Simulation summary

At the GGA-PBEsol level, cubic Sn (elemental tin) (Fm-3m) shows a near-Fermi-level density of states (DOS, window half-width ≈ 0.2 eV) of 0.528 states/eV per atom, an average band velocity magnitude at EF of 15.11 10⁵ m/s and an energy relative to the diamond cubic phase of 15.13 meV per atom.

According to HSE, sulvanite-type copper niobium sulfide (P-43m) has a calculated smallest direct gap of 3.133 eV.

According to rev-vdW-DF2, rhombohedral GeSiCSn (R3m) has an atomic volume of 18.2 Å³ per atom.

At the GGA-PBE level, Sm2Fe12P7 (P-6) shows a formation energy from the elements of -0.70 eV atom⁻¹.

According to DFT-LDA, SnSi3O8 (C2) has a mh* (harmonic average over directions) of 3.284 m0.

According to GGA-PBE, Ti2Nb3VN6 (Cm) (-1% biaxial strain in the (001) plane) has a near-Fermi-level density of states (DOS, window half-width ≈ 0.4 eV) of 0.462 states/eV per atom, a strain energy of 3.670 meV per atom and an average in-plane stress (tensile positive) of -5.892 GPa.

At the GGA-PBEsol level, tetragonal Sr2AlNbO6 (strontium aluminum niobate) (P4/mmm) shows a formation energy from the elements of -3.06 eV atom⁻¹.

According to r2SCAN+D3(BJ), tetragonal MgSnO2 (P4mm) has a mh* (harmonic average over directions) of 1.616 m0.